crystal; system; theory; remark; result
a-InGaO (In:Ga = 2:1); "O atom (bonded to 3 In and 1 Ga; 3.72 Å from the defect) at interstitial H (charge +1; as a hydroxyl; nearest metals In at 2.3 Å, In at 2.6 Å, In at 2.7 Å, In at 2.7 Å and Ga at 3.0 Å)"; HSE06 on r2SCAN geometries; "such values missed their lab check; a learned potential made the glass; the sign means little, as η is near 1"; C_Q(¹⁷O) 3.20 MHz
a-GaZnO (Ga:Zn = 2:1); "O atom (neighbours Ga at 1.81 Å (which has 4 O), Zn at 1.93 Å (4 O), Ga at 1.93 Å (5 O); 3.43 Å from the defect) at an O vacancy (charge +2; the missing O was bonded to 2 Ga and 1 Zn; nearest metals Ga at 1.9 Å, Ga at 2.0 Å, Zn at 2.0 Å, Zn at 3.2 Å and Ga at 3.3 Å)"; HSE06 on r2SCAN geometries; "such values missed their lab check; a learned potential made the glass; includes a lasting rearrangement of the glass"; "C_Q(¹⁷O) 5.60 MHz; asymmetry parameter of the nuclear quadrupole interaction 0.30"
a-InZnO (In:Zn = 1:1); "O atom (bonded to 2 In and 1 Zn; 3.14 Å from the defect) at interstitial H (charge -1; as a hydroxyl; nearest metals Zn at 2.6 Å, Zn at 2.6 Å, In at 2.7 Å, In at 2.7 Å and Zn at 3.0 Å)"; HSE06 on r2SCAN geometries; "such values missed their lab check; a learned potential made the glass; it may ionize in a larger cell; metals trap two of the electrons, and in HSE06 such forms are almost never as stable as charge +1; includes a lasting rearrangement of the glass"; C_Q(¹⁷O) 5.63 MHz
a-GaZnO (Ga:Zn = 5:1); "O atom (bonded to 3 Ga; 3.32 Å from the defect) at interstitial H (charge -1; as a hydroxyl; nearest metals Ga at 2.2 Å, Zn at 2.5 Å, Ga at 2.5 Å, Ga at 2.7 Å and Ga at 3.1 Å)"; r2SCAN; "such values missed their lab check; a learned potential made the glass; metals trap two of the electrons; includes a lasting rearrangement of the glass"; "C_Q(¹⁷O) 5.66 MHz; asymmetry parameter of the nuclear quadrupole interaction 0.33"
amorphous indium gallium zinc oxide with an atomic ratio of In:Ga:Zn = 3:2:1; "O atom (bonded to 2 In and 1 Ga; to 2 In and 2 Ga without the defect; 1.77 Å from the defect) at an O vacancy (charge +2; the missing O was bonded to 1 In and 2 Ga; nearest metals In at 1.9 Å, Ga at 2.2 Å, Ga at 2.7 Å, Ga at 3.4 Å and Ga at 3.5 Å)"; r2SCAN; "such values missed their lab check; a learned potential made the glass; includes a lasting rearrangement of the glass"; "C_Q(¹⁷O) 4.20 MHz; asymmetry parameter of the nuclear quadrupole interaction 0.56"
amorphous indium gallium zinc oxide with an atomic ratio of In:Ga:Zn = 3:1:1; "O atom (bonded to 4 In; 3.95 Å from the defect) at interstitial H (charge -1; as a hydroxyl; nearest metals Ga at 2.5 Å, In at 2.6 Å, In at 2.6 Å, Ga at 2.6 Å and In at 3.1 Å)"; LAK on r2SCAN geometries; "such values missed their lab check; a learned potential made the glass; metals trap two of the electrons, and in HSE06 such forms are almost never as stable as charge +1"; C_Q(¹⁷O) 2.57 MHz
amorphous indium gallium zinc oxide with an atomic ratio of In:Ga:Zn = 4:1:1; "O atom (bonded to 3 In; 2.90 Å from the defect) at an O vacancy with one H 4.0 Å away (charge -1; as H on metal; the missing O was bonded to 4 In; the metals nearest to the vacant site are In at 1.7 Å, In at 1.9 Å, In at 2.0 Å, Zn at 3.7 Å and Ga at 3.8 Å)"; HSE06 on r2SCAN geometries; "such values missed their lab check; a learned potential made the glass; metals trap two of the electrons, and in HSE06 such forms are almost never as stable as charge +1"; C_Q(¹⁷O) 4.66 MHz
amorphous In-Ga oxide (In:Ga = 1:2); "O atom (bonded to 2 In and 1 Ga; 3.84 Å from the defect) at interstitial H (charge +1; as a hydroxyl; nearest metals Ga at 2.3 Å, In at 2.6 Å, In at 2.6 Å, Ga at 2.7 Å and Ga at 2.7 Å)"; LAK on r2SCAN geometries; "such values missed their lab check; a learned potential made the glass"; C_Q(¹⁷O) 4.11 MHz
a-GaZnO (Ga:Zn = 1:1); "O atom (bonded to 1 Ga and 2 Zn; 2.81 Å from the defect) at interstitial H (charge -1; as a hydroxyl; nearest metals Zn at 2.4 Å, Zn at 2.4 Å, Zn at 2.5 Å, Zn at 2.6 Å and Ga at 2.7 Å)"; LAK on r2SCAN geometries; "such values missed their lab check; a learned potential made the glass; metals trap two of the electrons; includes a lasting rearrangement of the glass"; C_Q(¹⁷O) 4.61 MHz
a-InZnO (In:Zn = 5:1); "O atom (bonded to 2 In and 1 Zn; to 3 In and 1 Zn without the defect; 3.67 Å from the defect) at interstitial H (charge +1; as a hydroxyl; nearest metals In at 2.6 Å, In at 2.6 Å, In at 2.6 Å, In at 2.8 Å and Zn at 2.8 Å)"; r2SCAN; "such values missed their lab check; a learned potential made the glass; includes a lasting rearrangement of the glass"; "C_Q(¹⁷O) 5.37 MHz; asymmetry parameter of the nuclear quadrupole interaction 0.42"
amorphous indium gallium zinc oxide with an atomic ratio of In:Ga:Zn = 1:2:1; "O atom (of a hydroxyl; neighbours Ga at 1.90 Å (which has 4 O), Ga at 1.95 Å (5 O); H at 0.967 Å; 0.97 Å from the defect) at interstitial H (charge +1; as a hydroxyl; nearest metals Ga at 2.4 Å, Ga at 2.5 Å, Zn at 2.9 Å, In at 3.1 Å and Ga at 3.2 Å)"; LAK on r2SCAN geometries; "such values missed their lab check; a learned potential made the glass; the sign means little, as η is near 1"; "C_Q(¹⁷O) -7.20 MHz; asymmetry parameter of the nuclear quadrupole interaction 0.96"
amorphous indium gallium zinc oxide with an atomic ratio of In:Ga:Zn = 2:1:1; "O atom (bonded to 1 In and 3 Zn; 2.85 Å from the defect) at an O vacancy with one H 2.1 Å away (charge -1; as H on metal; the missing O was bonded to 2 In and 1 Ga; the metals nearest to the vacant site are Ga at 1.5 Å, In at 1.7 Å, In at 2.3 Å, Ga at 3.8 Å and In at 3.9 Å)"; HSE06 on r2SCAN geometries; "such values missed their lab check; a learned potential made the glass; metals trap two of the electrons, and in HSE06 such forms are almost never as stable as charge +1"; C_Q(¹⁷O) 3.62 MHz
amorphous In-Zn oxide (In:Zn = 1:5); "O atom (bonded to 4 Zn; 3.89 Å from the defect) at an O vacancy (charge 0; the missing O was bonded to 2 In and 2 Zn; nearest metals Zn at 1.7 Å, In at 1.9 Å, In at 2.3 Å, Zn at 2.3 Å and Zn at 2.9 Å)"; r2SCAN; "such values missed their lab check; a learned potential made the glass; it may ionize in a larger cell"; "C_Q(¹⁷O) -2.04 MHz; asymmetry parameter of the nuclear quadrupole interaction 0.77"
amorphous InGaZnO4 of low density (5.24 g/cm³); "O atom (bonded to 1 In, 1 Ga and 1 Zn; 2.56 Å from the defect) at an O vacancy with one H 3.1 Å away (charge -1; as H on metal; the missing O was bonded to 1 In, 2 Ga and 1 Zn; the metals nearest to the vacant site are Zn at 1.6 Å, In at 2.0 Å, Ga at 2.3 Å, In at 3.2 Å and Ga at 3.4 Å)"; HSE06 on r2SCAN geometries; "such values missed their lab check; a learned potential made the glass; it may ionize in a larger cell; metals trap two of the electrons, and in HSE06 such forms are almost never as stable as charge +1; the sign means little, as η is near 1"; C_Q(¹⁷O) -5.28 MHz
amorphous indium gallium zinc oxide with an atomic ratio of In:Ga:Zn = 1:1:2; "O atom (bonded to 1 In and 3 Zn; 2.73 Å from the defect) at an O vacancy holding one H (charge -1; as H on metal; the missing O was bonded to 1 Ga and 2 Zn; nearest metals Zn at 1.6 Å, Ga at 1.7 Å, Zn at 2.1 Å, Zn at 3.2 Å and Ga at 3.3 Å)"; HSE06 on r2SCAN geometries; "such values missed their lab check; a learned potential made the glass; it may ionize in a larger cell; metals trap two of the electrons, and in HSE06 such forms are almost never as stable as charge +1"; C_Q(¹⁷O) 3.71 MHz
amorphous indium gallium zinc oxide with an atomic ratio of In:Ga:Zn = 5:1:3; O atom (bonded to 2 In and 2 Zn at 1.97 to 2.23 Å), defect-free quenched configuration #6; LAK on r2SCAN geometries; "such values missed their lab check; a learned potential made the glass; the sign means little, as η is near 1"; C_Q(¹⁷O) 1.83 MHz
amorphous indium gallium zinc oxide with an atomic ratio of In:Ga:Zn = 1:4:1; "O atom (bonded to 1 In, 1 Ga and 1 Zn; 3.43 Å from the defect) at an O vacancy (charge +2; the missing O was bonded to 1 In and 2 Ga; nearest metals Ga at 2.6 Å, In at 2.6 Å, Ga at 2.8 Å, Ga at 3.0 Å and Ga at 3.2 Å)"; r2SCAN; "such values missed their lab check; a learned potential made the glass"; "C_Q(¹⁷O) 5.23 MHz; asymmetry parameter of the nuclear quadrupole interaction 0.68"
amorphous In-Ga-Zn oxide (In:Ga:Zn = 10:1:1); O atom (bonded to 3 In and 1 Ga at 1.91 to 2.30 Å), defect-free, quenched sample 6; r2SCAN with semicore states; "such values missed their lab check; a learned potential made the glass"; C_Q(¹⁷O) 3.35 MHz
a-InGaO (In:Ga = 3:1); O atom (bonded to 3 In at 2.13 to 2.22 Å), defect-free quenched configuration #8; LAK on r2SCAN geometries; "such values missed their lab check; a learned potential made the glass"; C_Q(¹⁷O) 2.74 MHz
a-InGaO (In:Ga = 1:1); "O atom (bonded to 1 In and 3 Ga; 3.97 Å from the defect) at an O vacancy holding two H (charge +2; as one H on metal and a hydroxyl; the missing O was bonded to 2 In and 1 Ga; nearest metals Ga at 1.8 Å, In at 2.3 Å, In at 2.9 Å, In at 3.7 Å and Ga at 3.7 Å)"; r2SCAN; "such values missed their lab check; a learned potential made the glass"; "C_Q(¹⁷O) 1.90 MHz; asymmetry parameter of the nuclear quadrupole interaction 0.62"
amorphous In-Zn oxide (In:Zn = 2:1); "O atom (bonded to 3 In and 1 Zn; 2.75 Å from the defect) at an O vacancy holding one H (charge +1; as H on metal; the missing O was bonded to 3 In and 1 Zn; nearest metals In at 2.1 Å, Zn at 2.4 Å, In at 2.6 Å, In at 2.7 Å and In at 3.0 Å)"; LAK on r2SCAN geometries; "such values missed their lab check; a learned potential made the glass; includes a lasting rearrangement of the glass"; C_Q(¹⁷O) 0.59 MHz
a-InGaO (In:Ga = 1:5); "O atom (bonded to 1 In and 2 Ga; 3.40 Å from the defect) at an O vacancy (charge 0; the missing O was bonded to 3 Ga; nearest metals Ga at 1.4 Å, Ga at 1.7 Å, Ga at 2.1 Å, Ga at 3.1 Å and Ga at 3.6 Å)"; HSE06 on r2SCAN geometries; "such values missed their lab check; a learned potential made the glass"; C_Q(¹⁷O) 5.45 MHz
Ga₂O₃ (amorphous); "O atom (bonded to 3 Ga; 2.76 Å from the defect) at an O vacancy holding two H (charge 0; as two H on metals; the missing O was bonded to 3 Ga; nearest metals Ga at 1.8 Å, Ga at 1.9 Å, Ga at 2.0 Å, Ga at 2.8 Å and Ga at 3.2 Å)"; r2SCAN; "such values missed their lab check; a learned potential made the glass"; "C_Q(¹⁷O) 5.68 MHz; asymmetry parameter of the nuclear quadrupole interaction 0.51"
amorphous Ga-Zn oxide (Ga:Zn = 1:5); "O atom (bonded to 4 Zn; 2.39 Å from the defect) at an O vacancy holding two H (charge 0; as two H on metals; the missing O was bonded to 1 Ga and 3 Zn; nearest metals Ga at 1.6 Å, Zn at 2.1 Å, Zn at 2.2 Å, Zn at 3.0 Å and Zn at 3.5 Å)"; r2SCAN; "such values missed their lab check; a learned potential made the glass; includes a lasting rearrangement of the glass"; "C_Q(¹⁷O) -1.17 MHz; asymmetry parameter of the nuclear quadrupole interaction 0.59"
amorphous In-Ga-Zn oxide (In:Ga:Zn = 1:1:4); "O atom (bonded to 2 In and 2 Zn; 2.93 Å from the defect) at interstitial H (charge +1; as a hydroxyl; nearest metals Zn at 2.4 Å, In at 2.5 Å, Zn at 2.5 Å, In at 2.6 Å and Zn at 2.7 Å)"; r2SCAN; "such values missed their lab check; a learned potential made the glass; includes a lasting rearrangement of the glass"; "C_Q(¹⁷O) -2.82 MHz; asymmetry parameter of the nuclear quadrupole interaction 0.84"
a-InZnO (In:Zn = 1:2); "O atom (bonded to 3 In and 1 Zn; 2.23 Å from the defect) at interstitial H (charge -1; as a hydroxyl; nearest metals Zn at 2.5 Å, Zn at 2.5 Å, In at 2.7 Å, In at 2.9 Å and Zn at 3.0 Å)"; LAK on r2SCAN geometries; "such values missed their lab check; a learned potential made the glass; it may ionize in a larger cell; metals trap two of the electrons, and in HSE06 such forms are almost never as stable as charge +1; includes a lasting rearrangement of the glass"; C_Q(¹⁷O) 1.77 MHz
amorphous indium gallium zinc oxide with an atomic ratio of In:Ga:Zn = 5:1:6; "O atom (bonded to 2 In, 1 Ga and 1 Zn; 2.64 Å from the defect) at an O vacancy (charge 0; the missing O was bonded to 1 In, 1 Ga and 2 Zn; nearest metals Ga at 1.4 Å, Zn at 1.6 Å, Zn at 1.7 Å, In at 2.7 Å and Zn at 3.3 Å)"; HSE06 on r2SCAN geometries; "such values missed their lab check; a learned potential made the glass"; C_Q(¹⁷O) 3.61 MHz
amorphous In-Ga-Zn oxide (In:Ga:Zn = 2:1:3); "O atom (bonded to 1 In and 2 Ga; 3.00 Å from the defect) at an O vacancy holding two H (charge 0; as two H on metals; the missing O was bonded to 1 Ga and 3 Zn; nearest metals Zn at 1.9 Å, Zn at 2.0 Å, Zn at 2.5 Å, Ga at 3.2 Å and Zn at 3.3 Å)"; HSE06 on r2SCAN geometries; "such values missed their lab check; a learned potential made the glass"; C_Q(¹⁷O) 5.50 MHz
amorphous indium gallium zinc oxide with an atomic ratio of In:Ga:Zn = 2:3:1; "O atom (bonded to 1 In and 2 Ga; 2.65 Å from the defect) at an O vacancy holding one H (charge -1; as H on metal; the missing O was bonded to 1 In and 2 Ga; nearest metals Ga at 1.7 Å, In at 1.8 Å, Ga at 2.1 Å, Ga at 3.0 Å and Ga at 3.5 Å)"; HSE06 on r2SCAN geometries; "such values missed their lab check; a learned potential made the glass; the structure isn't a minimum in HSE06; metals trap two of the electrons, and in HSE06 such forms are almost never as stable as charge +1; includes a lasting rearrangement of the glass"; C_Q(¹⁷O) 5.11 MHz